Q: What does r²SCAN+rVV10 shifted to the HSE06 gap give for RbNaThBr6 (space group P-31c)?
A: The refractive index in the long-wavelength limit is 1.70, the electronic part of the relative permittivity (εel) is 2.90, the index of refraction n for 589 nm light is 1.73, the long-wavelength birefringence is 0.004, the birefringence at 589 nm is 0.004 and the Abbe no. is 34.

Task: estimate the r²SCAN+U shifted to the HSE06 gap result for NaSr3UO6 (space group R-3c).
Answer: refractive index in the long-wavelength limit 1.86, electronic part of the relative permittivity (εel) 3.46, index of refraction n for 589 nm light 1.89, long-wavelength birefringence 0.010, birefringence at 589 nm 0.011 and Abbe no. 39

Task: estimate the r²SCAN+rVV10 shifted to the HSE06 gap result for TlNiSbS3 (space group P21/m).
Answer: refractive index in the long-wavelength limit 3.50, electronic part of the relative permittivity (εel) 12.3, index of refraction n for 589 nm light 3.00, long-wavelength birefringence 1.344, birefringence at 589 nm 0.746 and energy at which direct absorption first reaches 1 per micrometre 0.84 eV

Q: What does r²SCAN shifted to the HSE06 gap give for La3Mg2TaO9 (space group P21/c)?
A: The refractive index in the long-wavelength limit is 2.03, the electronic part of the relative permittivity (εel) is 4.12, the index of refraction n for 589 nm light is 2.07, the long-wavelength birefringence is 0.018, the birefringence at 589 nm is 0.019 and the Abbe no. is 40.

Task: estimate the r²SCAN shifted to the HSE06 gap result for Mg3Nb2O8 (space group Cmce).
Answer: refractive index in the long-wavelength limit 1.90, electronic part of the relative permittivity (εel) 3.61, index of refraction n for 589 nm light 1.93, long-wavelength birefringence 0.031, birefringence at 589 nm 0.033 and Abbe no. 41

Q: What does r²SCAN+rVV10 shifted to the HSE06 gap give for K3BrF2 (space group Immm)?
A: The refractive index in the long-wavelength limit is 1.50, the electronic part of the relative permittivity (εel) is 2.25, the index of refraction n for 589 nm light is 1.51, the long-wavelength birefringence is 0.009, the birefringence at 589 nm is 0.010 and the Abbe no. is 51.

Q: What does r²SCAN+rVV10 shifted to the HSE06 gap give for Na2CeI6 (space group R-3)?
A: The refractive index in the long-wavelength limit is 2.12, the electronic part of the relative permittivity (εel) is 4.48, the index of refraction n for 589 nm light is 2.48, the long-wavelength birefringence is 0.022, the birefringence at 589 nm is 0.047 and the energy at which direct absorption first reaches 1 per micrometre is 2.27 eV.

Task: estimate the r²SCAN+rVV10 shifted to the HSE06 gap result for LiCa2ScTe4 (space group P2/m).
Answer: refractive index in the long-wavelength limit 2.74, electronic part of the relative permittivity (εel) 7.49, index of refraction n for 589 nm light 3.17, long-wavelength birefringence 0.126, birefringence at 589 nm 0.354 and energy at which direct absorption first reaches 1 per micrometre 1.82 eV

Task: estimate the r²SCAN shifted to the HSE06 gap result for Li3BaFeN3 (space group R-3).
Answer: refractive index in the long-wavelength limit 2.42, electronic part of the relative permittivity (εel) 5.83, index of refraction n for 589 nm light 2.64, long-wavelength birefringence 0.338, birefringence at 589 nm 0.411 and energy at which direct absorption first reaches 1 per micrometre 2.48 eV

Q: What does r²SCAN+U shifted to the HSE06 gap give for BaNi3(CO3)4 (space group R32)?
A: The refractive index in the long-wavelength limit is 1.76, the electronic part of the relative permittivity (εel) is 3.11, the index of refraction n for 589 nm light is 1.79, the long-wavelength birefringence is 0.178, the birefringence at 589 nm is 0.189 and the Abbe no. is 48.

Q: What does r²SCAN+rVV10 shifted to the HSE06 gap give for FrAgMgS2 (space group Cmme)?
A: The refractive index in the long-wavelength limit is 2.12, the electronic part of the relative permittivity (εel) is 4.49, the index of refraction n for 589 nm light is 2.21, the long-wavelength birefringence is 0.060, the birefringence at 589 nm is 0.071 and the Abbe no. is 17.

Task: estimate the r²SCAN shifted to the HSE06 gap result for K2Sc2NpO6 (space group C2/m).
Answer: refractive index in the long-wavelength limit 1.81, electronic part of the relative permittivity (εel) 3.27, index of refraction n for 589 nm light 1.84, long-wavelength birefringence 0.143, birefringence at 589 nm 0.157 and Abbe no. 38

Task: estimate the r²SCAN shifted to the HSE06 gap result for Cu2InAlSe4 (space group I-42m).
Answer: refractive index in the long-wavelength limit 2.74, electronic part of the relative permittivity (εel) 7.49, index of refraction n for 589 nm light 2.94, long-wavelength birefringence 0.056, birefringence at 589 nm 0.052 and energy at which direct absorption first reaches 1 per micrometre 1.21 eV

Task: estimate the r²SCAN+rVV10 shifted to the HSE06 gap result for Tl2CuPa2S6 (space group C2/m).
Answer: refractive index in the long-wavelength limit 2.82, electronic part of the relative permittivity (εel) 7.96, index of refraction n for 589 nm light 2.94, long-wavelength birefringence 0.557, birefringence at 589 nm 0.519 and energy at which direct absorption first reaches 1 per micrometre 0.99 eV

Task: estimate the r²SCAN shifted to the HSE06 gap+SOC result for CsBi(SeO4)2 (space group R-3).
Answer: refractive index in the long-wavelength limit 1.80, electronic part of the relative permittivity (εel) 3.24, index of refraction n for 589 nm light 1.84, long-wavelength birefringence 0.019, birefringence at 589 nm 0.021 and Abbe no. 26

Task: estimate the r²SCAN+rVV10 shifted to the HSE06 gap result for C14H18N4O2 (space group P-1).
Answer: refractive index in the long-wavelength limit 1.75, electronic part of the relative permittivity (εel) 3.07, index of refraction n for 589 nm light 1.81, long-wavelength birefringence 0.364, birefringence at 589 nm 0.449 and Abbe no. 15